Calculated properties

Compound, Symmetry, Case, Theory, Remark, Result
"Si(100)-(2×1) dimer rows capped with one Cl per dimer atom, 3.4 Cl per nm² swapped for F", -, "one impact of a neutral 25 eV Ar atom, normal incidence at 0 K, aimed 0.1 Å off the highest Si, the path missing an F 1.5 Å above the top by 0.58 Å and a top-level Si by 0.10 Å", r2SCAN molecular dynamics, "one trajectory, not a mean", "maximum recoil energy Er,max of F slab atoms 14.55 eV"
solution-phase equilibrium C5H7NO4²⁻ + [Zn(H2O)6]²⁺ ⇌ [Zn(C5H7NO4)(H2O)3]⁰ + 3 H2O (solvent: water), -, "ligand, in any protonation state: L-glutamate", PBE0-D3(BJ)/SMD//B3LYP-D4 with no outer waters, the same calculation in ωB97M-V/SMD missed its lab check; the method's mean absolute error on like measurements is 10.0 log units, log10 K_assoc at T = 25 °C 18.7
"H/Ru(0001) (1 ML, fcc hollow)", -, "C atom (in a molecule with no bond to the surface; bonded to 2 H, C and Ga; one of 3 alike) of intact adsorbed GaEt3, 0.99 nm⁻² coverage", r2SCAN ΔSCF on r2SCAN+rVV10 geometries, "its lab check passed, but had no case like this", "C 1s core-level binding energy (CLBE, Fermi-level reference, aligned to one measured peak) 283.08 eV"
clean AlN(10-10), -, "C atom (bonded to 3 H and Pt; C-Pt 2.05 Å; one of 2 alike) of adsorbed Pt(MeCp)Me3 (with a ligand detached from its metal), 1.08 nm⁻² coverage", PBEsol ΔSCF on r2SCAN+rVV10 geometries, "not checked against measurements; partly dissociated, with a bond stretched by over 18%", core-level C 1s binding-energy shift (relative to C bonded to 3 H and Pt in gaseous Pt(MeCp)Me3) -0.31 eV
hydroxylated (101) face of α-cristobalite SiO2 with 4.9 OH nm⁻² present as single silanols, -, "band of the twist of SiH2 bonded to N and O (one mode per cell) at the reacting site after the step O-SiMe3* + SiH2(NEt2)2 → O-SiH2(NEt2)* + SiMe3(NEt2) (earlier: SiMe3(NMe2) binds at O-H and loses NMe2 as HNMe2), computational cell 1.6 nm² in area", r2SCAN+rVV10, not checked against measurements; the product may have lower forms, infrared band strength per cell for out-of-plane polarisation 1.6 km/mol
reaction MoO2(acac)2* → MoO(acac)2* + O* on Mo(321) precovered with 5.4 CO per nm², -, "1.67 nm² cell, acac: acetylacetonate", harmonic transition-state theory on optB88-vdW//rev-vdW-DF2, "the same calculation in rev-vdW-DF2 missed its lab check on clean surfaces' barriers; the surface itself rearranges; the layer rearranges into a higher form than its reference, and a lower one may exist; may be too fast, as any rise to the separated fragments isn't counted", "log10(k1/s⁻¹), forward step, T = 200 °C 8.1; log10(k1/s⁻¹), forward step, T = 300 °C 9.1; log10(k1/s⁻¹), forward step, T = 400 °C 9.8; log10 of the reactive sticking coefficient at 300 °C, neglecting site blocking by the layer 0.0"
a free-standing (111) film of 5 cation layers cut from polar orthorhombic (Pca21) HfO2, -, "polar axis c, 1×2 cell, with 3 × (OH⁻ added on the positive face and H⁺ added on the negative face) per 90 Å² cell", PBEsol on r2SCAN+rVV10 geometries, not checked against measurements; sensitive to the arrangement of H, vacuum level (VL) offset of the +P face with respect to the −P face 0.91 eV
adsorbed molybdenum cluster of 5 atoms on clean monoclinic WO3(001), -, adsorbed without reacting with the surface, DFT-PBEsol, the same calculation in r2SCAN+rVV10 missed its lab check; the flat form isn't level, energy of the heaped or upright form relative to the flat-lying form -1.00 eV
MgO, Fm-3m, "Li on Mg's site, charge 0, spin 1/2, about C4v symmetry, nucleus: O with 5 Mg at 2.14 to 2.21 Å and 1 Li at 2.30 Å, with the most spin", DD-PBE0 on HSE06 geometries, "HSE06, which gave the structure, may spread the hole too far", isotropic hyperfine parameter a for ¹⁷O -44.6 MHz; ¹⁷O dipolar hyperfine coupling T (A∥ = a_iso + 2T) -115 MHz; oxygen-17 quadrupole coupling constant (QCC) -15.2 MHz; site spin magnetisation (Voronoi-cell integration) 0.764 electrons
elementary step Ru(CH3)Cl3* + H* → RuCl3* + CH4* on Al/Ru-terminated RuAl(110), -, -, rev-vdW-DF2, this method puts whole depositions too far uphill, "reaction energy relative to isolated adsorbed species, without coadsorbate interactions 0.62 eV"
slab of Al0.25Ga0.75N with Si3N4-covered polar faces, -, Al atom (bonded to 4 N at 1.85 to 1.95 Å; 4.3 Å from the defect's centre; 1.3 Å into the Al0.25Ga0.75N from the interface at the N face (000-1) of Al0.25Ga0.75N) at interstitial H (charge +1; 5.1 Å into the Al0.25Ga0.75N from the interface at the N face (000-1) of Al0.25Ga0.75N) in a stack, r2SCAN ΔSCF on HSE06 geometries, atoms' shifts narrowly missed their lab check; one small model of the interface; the frozen core made Al's shifts 12% off in test molecules, shift in the aluminum 2p core-electron binding energy from its mean inside the pristine Al0.25Ga0.75N 0.82 eV
adsorbed Cr monomer at a type-B step (triangular microfacet) on Cu(111), -, -, transition-state theory on r2SCAN+rVV10, this method missed its lab check on barriers, jump rate per path over the step edge to the lower terrace at 25 °C 1600 s⁻¹; jump rate per path over the step edge to the lower terrace at 100 °C 100000 s⁻¹; jump rate per path over the step edge to the lower terrace at 250 °C 1.2e+07 s⁻¹; jump rate per path over the step edge to the lower terrace at 400 °C 1.7e+08 s⁻¹
second intermediate in the aqueous oxidation of the Ge-Ge bond of Ge(OH)3-GeH3 (a cluster model of germanium) by peracetic acid with HF, -, "3 further explicit waters, etchant at 1 mol/L, its parts already together, multistep oxidation; at this point: adduct", B3LYP-D4/C-PCM, -, Ge–Ge distance to the leaving group 2.437 Å; Ge–F bond distance (new bond) 1.789 Å; entering group–reaction centre–leaving group bond angle 121 degrees
monoclinic zirconium(IV) oxide, "P21/c, monoclinic", "Mn on the Zr site, charge +2, spin 1/2, about C1 symmetry, nucleus: Zr with 7 O at 2.03 to 2.33 Å, 3.94 Å from the atom with the most spin", r2SCAN on HSE06 geometries, the ground state is unsure; may be spin-contaminated, site spin magnetisation (Voronoi-cell integration) 0.023 electrons
"TiN(111), with a full layer of O in the places of the next N", -, "band of the symmetric Ti-O stretch of O bonded to three Ti (the lower in wavenumber of 2 such; 11 modes per cell), computational cell 0.9 nm² in area", r2SCAN+rVV10, such values missed their lab check in r2SCAN+rVV10; an idealized termination, harmonic vibrational frequency (intensity-weighted average) 547 cm-1
"gallium zinc oxide (amorphous, 1 Ga per 2 Zn)", -, "Zn atom (with a share of the trapped electrons; neighbours O at 1.90, 2.10 and 2.15 Å; nearest metal Zn at 2.37 Å; 1.97 Å from the defect) at an O vacancy holding one H (charge -1; as H on metal; the missing O was bonded to 4 Zn; nearest metals Zn at 1.8 Å, Zn at 1.8 Å, Zn at 2.0 Å, Zn at 2.2 Å and Ga at 3.1 Å)", HSE06 ΔSCF on r2SCAN geometries, "not checked against measurements; a learned potential made the glass; it may ionize in a larger cell; metals trap two of the electrons, and in HSE06 such forms are almost never as stable as charge +1; without the cell's charged background, about 0.2 eV higher per unit of positive charge", Zn 2p XPS binding energy shift vs. the mean over Zn atoms in the defect-free film -0.56 eV
wurtzite GaN, P63mc, "Al on Ga's site next to Zn on Ga's site, charge 0, spin 1/2, about C1 symmetry, nucleus: Zn with 4 N at 1.98 to 2.24 Å, part of the defect, 2.24 Å from the atom with the most spin", DFT-HSE06, the isotropic part lacks core polarization, a_iso(⁶⁷Zn) -50.6 MHz; axial component (A∥ − A_iso)/2 of the ⁶⁷Zn hyperfine tensor 7.23 MHz
rutile titanium(IV) oxide, "P42/mnm, tetragonal", "Pd on the Ti site, charge +2, spin 1, about Cs symmetry, nucleus: Ti with 6 O at 1.82 to 2.18 Å, 2.18 Å from the atom with the most spin, mean of 2 alike", DFT-HSE06, "not checked against measurements; a lower, rearranged state exists", ⁴⁷Ti QCC -19.0 MHz; EFG asymmetry (Vxx − Vyy)/Vzz 0.72
an extra Ge atom in amorphous Ta4N5, -, "relaxed from the largest voids, mean over sites", RPBE on r2SCAN geometries, the same calculation in r2SCAN missed its lab check; a learned potential made the glass; other atoms move most in some hops; some hops end in hardly any well; single hops understate the barrier to diffusion, "migration barrier of the lowest-energy single hop, relative to its starting site 2.06 eV"
cadmium(II) telluride, "F-43m, cubic", [100] tensile deformation with full transverse and shear relaxation, DFT-r2SCAN, past the first instability in r2SCAN, "bond distance r_Cd–Te (bond with the largest elongation, ε_tensile = 30%) 3.002 Å"
amorphous In-Zn oxide (In:Zn = 1:2), -, "O atom (bonded to 1 In and 3 Zn; 3.03 Å from the defect) at two interstitial H from a split H2 (charge 0; as one H on metal and a hydroxyl; the metals nearest to either H are Zn at 1.6 Å, Zn at 2.4 Å, Zn at 2.4 Å, Zn at 2.5 Å and In at 2.6 Å)", DFT-r2SCAN, such values missed their lab check; a learned potential made the glass, ¹⁷O quadrupole coupling C_Q (eQV_zz/h) -1.11 MHz; electric-field-gradient (EFG) asymmetry η 0.88
amorphous In-Ga oxide (In:Ga = 2:1), -, "O atom (bonded to 2 In and 2 Ga; 3.65 Å from the defect) at an O vacancy (charge 0; the missing O was bonded to 2 In and 1 Ga; nearest metals Ga at 1.6 Å, In at 2.0 Å, In at 2.6 Å, In at 3.1 Å and In at 3.4 Å)", HSE06 on r2SCAN geometries, such values missed their lab check; a learned potential made the glass, ¹⁷O quadrupole coupling C_Q (eQV_zz/h) -2.31 MHz
amorphous oxide with a metal composition of In:Ga:Zn = 1:1:2, -, "O atom (bonded to 2 Ga and 1 Zn; 3.32 Å from the defect) at an O vacancy (charge 0; the missing O was bonded to 2 Ga and 1 Zn; nearest metals Ga at 1.5 Å, Ga at 1.7 Å, Zn at 2.0 Å, Zn at 3.5 Å and Ga at 3.6 Å)", DFT-r2SCAN, not checked against measurements; a learned potential made the glass; with the core hole its sign may differ, initial-state oxygen 1s core-electron binding energy minus its mean value in the film without defects 0.33 eV; initial-state O 1s core-level binding energy shift relative to the same atom in the defect-free structure 0.00 eV
α-Al2O3, R-3c, "C on O's site, net spin 1 μB at charge +5 and 0 μB at charge +4, in a metastable form at charge +4", DD-r2SCAN, it has rearranged away from the named sites; one charge is never the lowest (negative U); the same atoms are lower as another defect; an unsure charge correction, "configuration-coordinate difference ΔQ between the q = +5 and q = +4 equilibrium geometries 2.49 amu^½ Å; max. atomic displacement, +5/+4 0.29 Å"
Ta(CH3)(NH)_ad on N-term. ε-TaN(10-11), -, -, RPBE//rev-vdW-DF2, the same calculation in rev-vdW-DF2 missed its lab check, "formation energy relative to Ta(s), CH4(g), NH3(g) and H2(g) -0.44 eV"
ordered Hf0.5Zr0.5O2, "Pc, monoclinic", "Ta-La pair (Ta_{Hf}–La_{Hf}), polar orthorhombic phase, Hf and Zr in alternate (001) planes, charge +1, spin 1/2, about C1 symmetry, nucleus: O with 1 O at 2.08 Å, 1 Hf at 2.10 Å, 1 Zr at 2.10 Å and 1 La at 2.32 Å, with the most spin", DFT-HSE06, "a lower, rearranged state exists", ¹⁷O principal hyperfine coupling constant (smallest in magnitude) 26.1 MHz; ¹⁷O HFC principal value Aii (second largest in magnitude) 27.1 MHz; oxygen-17 hyperfine interaction tensor eigenvalue farthest from zero -232 MHz; core spin-polarisation contribution to A_iso(¹⁷O) 74.0 MHz
single Pt atom adsorbed at a close-packed step of Al(100), -, -, RPBE, the same calculation in r2SCAN+rVV10 missed its lab check on metal adatoms, "Ead at the lower side of the step edge (isolated-atom reference, negative = stable) -6.511 eV"
amorphous oxide with a metal composition of In:Ga:Zn = 3:1:1, -, "In atom (bonded to 6 O; 3.95 Å from the defect) at an O vacancy holding one H (charge +1; as H on metal; the missing O was bonded to 3 In and 1 Zn; nearest metals In at 2.1 Å, In at 2.2 Å, Zn at 2.2 Å, In at 2.4 Å and Ga at 2.9 Å)", DFT-r2SCAN, "not checked against measurements; a learned potential made the glass; without the cell's charged background, about 0.2 eV higher per unit of positive charge; with the core hole its sign may differ", initial-state indium 1s core-electron binding energy minus its mean value in the film without defects 0.09 eV; initial-state In 1s core-level binding energy shift relative to the same atom in the defect-free structure 0.26 eV
amorphous In2O3, -, "H atom (of a hydroxyl; nearest O at 0.976 and 1.90 Å; its O has In at 2.19 Å (which has 6 O), In at 2.32 Å (6 O), In at 2.43 Å (7 O)) at interstitial H (charge +1; as a hydroxyl; nearest metals In at 2.4 Å, In at 2.7 Å, In at 2.7 Å, In at 2.8 Å and In at 2.8 Å)", LAK on r2SCAN geometries, "such values missed their lab check, which had only other elements; a learned potential made the glass", quadrupolar coupling C_Q(²H) 0.259 MHz; electric-field-gradient (EFG) asymmetry η 0.03
iridium, "Fm-3m, cubic", "(111) cleavage with Ta replacing Ir atoms at the fracture plane, Γ_Ta = 3.91 nm⁻² (1 per 4 primitive 2D cells), cell charge q = 0, cleaved between atomic planes spaced by 2.22 Å", PBEsol on rescaled r2SCAN geometries, the same calculation in r2SCAN missed its lab check, "change in relaxed work of separation per Ta atom (bulk-to-surface segregation energy, negative if embrittling) 0.31 eV; relative change in relaxed cleavage energy compared with the pristine crystal 3.6 %"
gaseous Hf(NH2)4, -, name: tetraamidohafnium, binary-encounter-Bethe (BEB) theory on G0W0 levels//ωB97X-D3(BJ), not checked against measurements, "rate coefficient for ionization by electron impact (Maxwell–Boltzmann distribution, k_BT_e = 2 eV) 7.1e-16 m³/s; rate coefficient for ionization by electron impact (Maxwell–Boltzmann distribution, k_BT_e = 3 eV) 4.9e-15 m³/s; rate coefficient for ionization by electron impact (Maxwell–Boltzmann distribution, k_BT_e = 5 eV) 2.8e-14 m³/s; rate coefficient for ionization by electron impact (Maxwell–Boltzmann distribution, k_BT_e = 10 eV) 1.3e-13 m³/s"
O-site N in amorphous Ga-Zn mixed oxide ([Ga]:[Zn] = 2:1), -, avg. over sites, DFT-r2SCAN, "a learned potential made the glass; not checked against measurements, and a related check on crystals missed", trap level Et − Ev (-1/+1) 0.68 eV